Simulation summary

Q: What does GGA-PBEsol give for Hf4GaGeB2 in P-6m2, #187 (cell parameters taken from Hf4GaGeC2)?
A: The c33 is 258.7 GPa, the c44 is 108.1 GPa, the isotropic Poisson ratio (VRH) is 0.280, the polycrystalline P-wave velocity is 4.903 km/s, the polycrystalline shear wave velocity is 2.709 km/s and the Debye temperature from elastic constants is 358.8 K.

Q: What does HSE give for ScPt3Ge in P4mm, #99?
A: The c33 is 229.2 GPa, the c44 is 29.02 GPa, the isotropic Poisson ratio (VRH) is 0.335, the polycrystalline P-wave velocity is 3.974 km/s, the polycrystalline shear wave velocity is 1.979 km/s and the Debye temperature from elastic constants is 251.9 K.